{"compound": "wurtzite GaN", "space_group": "P63mc", "system": "Fe on Ga's site next to interstitial H, charge 0, spin 2, about Cs symmetry, nucleus: Ga with 4 N at 1.93 to 1.96 Å, 2.75 Å from the atom with the most spin, mean of 2 alike", "method": "PBEsol on HSE06 geometries", "quadrupole coupling eQVzz/h of ⁶⁹Ga [MHz]": -7.66, "net spin on the atom (in its Voronoi cell) [electrons]": 0.005}
{"compound": "beta-Ga2O3", "space_group": "C2/m, no. 12", "system": "Ga monovacancy complexed with N replacing O (VGa–NO), charge +3, spin 1/2, on the Ga site with 4 O at a mean 1.84 Å and the O site with 3 Ga at a mean 1.91 Å, about Cs symmetry, nucleus: Ga with 5 O at 1.89 to 2.05 Å, 3.52 Å from the atom with the most spin, mean of 2 alike", "method": "r2SCAN on HSE06 geometries", "quadrupole coupling eQVzz/h of ⁶⁹Ga [MHz]": 28.6, "net spin on the atom (in its Voronoi cell) [electrons]": 0.005}
{"compound": "monoclinic InGaZnO4", "space_group": "P2/m, no. 10", "system": "Li replacing Zn (LiZn), Ga and Zn ordered in rows, charge +1, spin 1, about C1 symmetry, nucleus: Ga with 5 O at 1.87 to 2.13 Å, 1.91 Å from the atom with the most spin", "method": "PBEsol on HSE06 geometries", "quadrupole coupling eQVzz/h of ⁶⁹Ga [MHz]": -10.1, "net spin on the atom (in its Voronoi cell) [electrons]": -0.007}